First-principles data

- MgInAlTe4 (I-4), Ga_In, substituted fraction x = 1/5: LDA calculated max. energy gap near EF 1.403 eV, calculated highest occupied to lowest unoccupied eigenvalue gap 1.403 eV
- K2PtH4 (P42/mnm), (100) surface, 13.9 Å film: HISS calculated band gap 4.49 eV